Calculated properties

evGW0@r2SCAN gives Al4GaBAs6 (space group No. 8) a theoretical energy band gap of 1.54 eV.